Calculated properties

Crystal  Functional  Remark  Result
the antiphase boundary on (0 1 1) with displacement vector 1/2[1 0 0] in fluorite CoSi2  r2SCAN + Landauer transport  this method missed its lab check on pure metals' clean boundaries  area-specific resistance 1.28 fΩ m²; mean electron reflectance 50.5 %; Landauer conductance per unit area 0.3953 ×10¹⁵ S/m²
dissociative electron attachment to gas-phase Rh(SiH3)(CO)3 producing Rh(CO)3⁻ and SiH3  B2GP-PLYP-D3(BJ)//ωB97X-D3(BJ)  not checked against measurements  thermochemical threshold E_th(0 K) 0.26 eV